Calculated properties

## HfTaCoSi2 in I-4m2
DFT-PBEsol results
theoretical density: 10.32 g/cm3
average nearest-neighbor distance: 2.484 Å
lattice parameter a: 3.614 Å
unit-cell parameter c: 11.69 Å
average distance from the Ta site to its 8 nearest neighbors: 2.796 Å